BaMnSi2S6 (space group C2/c), at 600 K
functional: r²SCAN
frequency below which heat is carried (50%): 48 cm-1
frequency below which heat is carried (90%): 412 cm-1

LuWO₄ (space group P2/c, No. 13), at 600 K
functional: r²SCAN+U
frequency below which heat is carried (50%): 61 cm-1
frequency below which heat is carried (90%): 345 cm-1

CaY₂Te₂Se₂ (space group P2/m, No. 10), at 300 K
functional: r²SCAN+rVV10
frequency below which heat is carried (50%): 49 cm-1
frequency below which heat is carried (90%): 118 cm-1

GeSi₂Se₆ (space group C2/c, No. 15), at 300 K
functional: r²SCAN+rVV10
frequency below which heat is carried (50%): 31 cm-1
frequency below which heat is carried (90%): 105 cm-1

inverse spinel Mg2SnO4 (space group Imma), at 300 K
functional: r²SCAN
frequency below which heat is carried (50%): 75 cm-1
frequency below which heat is carried (90%): 215 cm-1

Cs₂Al₂Sb₂O₇ (space group P-3m1, No. 164), at 600 K
functional: r²SCAN
frequency below which heat is carried (50%): 43 cm-1
frequency below which heat is carried (90%): 248 cm-1

CrIrF₆ (space group R-3, No. 148), at 300 K
functional: r²SCAN+U
frequency below which heat is carried (50%): 66 cm-1
frequency below which heat is carried (90%): 134 cm-1

AgCr(PO₄)₂ (space group P-1, No. 2), at 600 K
functional: r²SCAN+U
frequency below which heat is carried (50%): 72 cm-1
frequency below which heat is carried (90%): 290 cm-1

ordered Mg₀.₇₅Zn₀.₂₅O (space group Pmmm, No. 47), at 300 K
functional: r²SCAN
frequency below which heat is carried (50%): 82 cm-1
frequency below which heat is carried (90%): 357 cm-1

TaPt₃ (space group Pmmn, No. 59), at 300 K
functional: r²SCAN
frequency below which heat is carried (50%): 79 cm-1
frequency below which heat is carried (90%): 137 cm-1

CaLa₂B₁₀O₁₉ (space group C2, No. 5), at 600 K
functional: r²SCAN
frequency below which heat is carried (50%): 71 cm-1
frequency below which heat is carried (90%): 482 cm-1

Na2GeTeO6 (space group P-31c), at 300 K
functional: r²SCAN
frequency below which heat is carried (50%): 80 cm-1
frequency below which heat is carried (90%): 185 cm-1

Cs₃Mg₂Cl₇ (space group I4/mmm, No. 139), at 300 K
functional: r²SCAN+rVV10
frequency below which heat is carried (50%): 39 cm-1
frequency below which heat is carried (90%): 203 cm-1

NaCe₃GeS₇ (space group P6₃, No. 173), at 300 K
functional: r²SCAN
frequency below which heat is carried (50%): 37 cm-1
frequency below which heat is carried (90%): 89 cm-1

high-temperature clinoenstatite (MgSiO₃) (space group C2/c, No. 15), at 300 K
functional: r²SCAN
frequency below which heat is carried (50%): 91 cm-1
frequency below which heat is carried (90%): 301 cm-1

Ba₃MgSi₂ (space group Ibam, No. 72), at 300 K
functional: r²SCAN
frequency below which heat is carried (50%): 33 cm-1
frequency below which heat is carried (90%): 77 cm-1

YInSe₃ (space group P3m1, No. 156), at 600 K
functional: r²SCAN+rVV10
frequency below which heat is carried (50%): 44 cm-1
frequency below which heat is carried (90%): 77 cm-1

α-Na₂PtO₃, at 600 K
functional: r²SCAN
frequency below which heat is carried (50%): 85 cm-1
frequency below which heat is carried (90%): 159 cm-1

Ba₂ScHO₃ (space group I4mm, No. 107), at 600 K
functional: r²SCAN
frequency below which heat is carried (50%): 48 cm-1
frequency below which heat is carried (90%): 328 cm-1

Ba₂GeS₃F₂ (space group Pnma, No. 62), at 600 K
functional: r²SCAN
frequency below which heat is carried (50%): 40 cm-1
frequency below which heat is carried (90%): 108 cm-1

CaPdVO₅ (space group P-1, No. 2), at 600 K
functional: r²SCAN
frequency below which heat is carried (50%): 68 cm-1
frequency below which heat is carried (90%): 539 cm-1

BaLa2Se4 (space group Pnma), at 300 K
functional: r²SCAN+rVV10
frequency below which heat is carried (50%): 40 cm-1
frequency below which heat is carried (90%): 99 cm-1

MoAl₁₂ (space group Im-3, No. 204), at 600 K
functional: r²SCAN
frequency below which heat is carried (50%): 92 cm-1
frequency below which heat is carried (90%): 253 cm-1

Ni₃Cu (space group Pm-3m, No. 221), at 600 K
functional: r²SCAN
frequency below which heat is carried (50%): 159 cm-1
frequency below which heat is carried (90%): 221 cm-1